First-principles data

compound & space group & system & theory & remark & result \\
\hline
MoRe$_3$S$_4$Te$_4$ & R3m, No. 160 & - & r2SCAN meta-GGA & doubtful & density of states within about 0.4 eV of the Fermi energy 0.240 states/eV per atom \\
GaAl$_4$As$_5$ & Cm, No. 8 & substitutional Pb on the Al site (site 4 of 4), on 1 of 20 sublattice sites & r2SCAN meta-GGA & - & total spin moment per cell 0.999 Bohr magnetons; maximum site-projected spin moment 0.094 Bohr magnetons \\